Zr₄Co₂In₅ (P2/m)
functional: r²SCAN
ρ_calc: 7.86 g/cm^3
energy above the lowest-energy combination of other phases: -8 meV/atom
E_coh per atom: 4.42 eV per atom
density of states at the Fermi level: 0.34 per eV per atom

LuAgTe₂ (P-3m1)
functional: r²SCAN+rVV10
ρ_calc: 8.07 g/cm^3
energy above the lowest-energy combination of other phases: 9 meV/atom
E_coh per atom: 4.16 eV per atom
lab value: LuAgTe2 (trigonal, CuScS2 type, P3m1): density 8.06 g/cm³ (X-ray)

KSc₂InSe₄ (P2/m)
functional: r²SCAN+rVV10
ρ_calc: 4.58 g/cm^3
energy above the lowest-energy combination of other phases: 14 meV/atom
E_coh per atom: 4.47 eV per atom

Rb₂BeCo₂S₄ (P4₂/nnm)
functional: r²SCAN
ρ_calc: 3.54 g/cm^3
energy above the lowest-energy combination of other phases: 21 meV/atom
E_coh per atom: 3.93 eV per atom

Hf₅Al₃B (P6₃/mcm)
functional: r²SCAN
ρ_calc: 9.99 g/cm^3
energy above the lowest-energy combination of other phases: 57 meV/atom
E_coh per atom: 5.89 eV per atom
density of states at the Fermi level: 0.63 per eV per atom

NaB₂CN (Pmmn)
functional: r²SCAN
ρ_calc: 2.16 g/cm^3
energy above the lowest-energy combination of other phases: 24 meV/atom
E_coh per atom: 5.82 eV per atom

URuB (Pnma), non-spin-polarized
functional: r²SCAN
ρ_calc: 13.32 g/cm^3
E_coh per atom: 6.24 eV per atom
density of states at the Fermi level: 1.064 per eV per atom

cubic perovskite lead metagermanate
functional: PBE
ρ_calc: 9.22 g/cm^3
energy above the lowest-energy combination of other phases: 217 meV/atom
E_coh per atom: 4.48 eV per atom
density of states at the Fermi level: 0.04 per eV per atom
lab value: PbGeO3 (phase not stated): density 6.54 g/cm³ (single crystal)

AlCrO₄ (Cmcm)
functional: r²SCAN+U
ρ_calc: 3.69 g/cm^3
energy above the lowest-energy combination of other phases: 129 meV/atom

HgSiS₃ (F222)
functional: PBE
ρ_calc: 2.73 g/cm^3
energy above the lowest-energy combination of other phases: 45 meV/atom
E_coh per atom: 3.21 eV per atom

K3LiSiO4 (C2)
functional: r²SCAN
ρ_calc: 2.51 g/cm^3
energy above the lowest-energy combination of other phases: 33 meV/atom
E_coh per atom: 4.54 eV per atom

TaO₂Cl (tantalum dioxychloride) (P2₁/m)
functional: r²SCAN+rVV10
ρ_calc: 5.73 g/cm^3
E_coh per atom: 6.51 eV per atom